Computed values

| Formula | Symmetry | Case | Theory | Remark | Result | experimental value |
|---|---|---|---|---|---|---|
| HfZrSi2O8 | I-4m2 | neutral Li in an interstitial position, 36 atoms/cell | GGA-PBEsol | - | largest atomic shift in the host crystal 0.121 Å | - |
| Nb2W2S5TeSe2 | Pm | - | r2SCAN+D3(BJ) | doubtful: the average over energy may be far from the value at the Fermi level itself, and can even change the other way | mean density of states in a window of roughly ±0.4 eV centred on EF 0.318 states/eV per atom | - |
| anti-CdCl2-type cesium oxide(11-20) | - | 8.3 Å slab | GGA-PBE | doubtful: it includes the strain energy of another functional's geometry | surface energy 0.14 J m-2 | - |
| zinc blende cadmium selenide | F-43m | - | GGA-PBE | - | theoretical min. direct gap 0.501 eV | band gap = 1.67 eV (zincblende) |
| GaAl2PAs2 | P3m1 | - | GGA-PBE | - | volume per atom 22.8 Å^3/atom | - |
| Nb4CN3 | Pm-3m | - | r²SCAN | - | mean density of states in a window of roughly ±0.4 eV centred on EF 0.460 states/eV per atom; Hill-averaged shear modulus GH 172.6 GPa; Hill Young's modulus EH 439.2 GPa; highest Gamma-point phonon wavenumber of the calculated cell 558.2 cm-1 | - |
| SiC (silicon carbide) | P3m1 | substitutional N on the C site (site 4 of 5), site fraction 1/20 | PBE0 | - | theoretical largest gap near EF 2.093 eV; theoretical energy separation between the highest filled and lowest empty states 0.000 eV | undoped SiC (6H, P63mc): band gap = 3.0 eV (300 K) |
| beta-molybdenum disilicide | P6222 | substitutional Zr on the Mo site, site fraction 1/9 | GGA-PBE | - | theoretical energy separation between the highest filled and lowest empty states 0.000 eV | - |
| SnCuO2 (tin copper oxide) | P4mm | - | LDA | - | mean density of states in a window of roughly ±0.2 eV centred on EF 0.485 states/eV per atom | - |
| SiSn(10-11) | R-3m | H-passivated thin film, t = 7.1 Å | GGA-PBEsol | - | distance between the slab's top and bottom atomic planes, not counting H 6.108 Å; shortest distance between non-H atoms 2.353 Å | - |
| CsAsF6 | R-3 | (11-20) surface, 7.4 Å film | r²SCAN | - | average nearest-neighbor distance ⟨dNN⟩ 1.913 Å; film thickness measured between the outermost atomic centers 6.610 Å; separation of the closest pair of atoms 1.735 Å | - |
| LuTlPI | - | substitutional S on the I site in a sheet, 25% S substitution | AM05 | doubtful | work function φ 5.17 eV | - |